Simulation summary

Cs2Sr2AsBi (P4mm), neutral As vacancy, 24-atom cell; DFT (PBEsol); total magnetic moment per cell: 1 μ_B; maximum local spin moment: 0.039 μ_B
BC8 Si, substitutional iridium impurity, substitution level 1/64; DFT-LDA (remark: doubtful: it includes the strain energy of another functional's geometry); substitution energy: -0.47 eV
MnFe8 (I4/mmm, no. 139), (1 0 0)-oriented surface, 8.4-Å-thick slab; hybrid DFT (HSE06) (remark: doubtful: it includes the strain energy of another functional's geometry); surface energy: 1.85 J/m2
CoTeI (P21/m), sheet, 1 layer; r2SCAN+rVV10; heat of formation: -0.22 eV per atom